| Crystal | Symmetry | Method | Remark | Total magnetic moment per atom [μB per atom] |
|---|---|---|---|---|
| BeHCl | Immm, no. 71 | r2SCAN+rVV10 | - | 0.00 |
| titanium antimonide Ti3Sb | I4/mcm, no. 140 | DFT-r2SCAN | the magnetic order is undecided | 0.00 |